NbSi2 (niobium silicide) (space group P6222, No. 180), Ag diffusion via vacancies, occupying the Si lattice site, associated with a missing Si atom by optB86b-vdW on r2SCAN geometries (remark: not checked against measurements) => solute-vacancy binding energy (positive if they attract) 0.17 eV
Nb2N (niobium nitride) (space group P-31m, No. 162), Mn diffusion via vacancies, occupying the Nb lattice site, associated with a missing Nb atom by RPBE on r2SCAN geometries (remark: not checked against measurements) => solute-vacancy binding energy (positive if they attract) 0.22 eV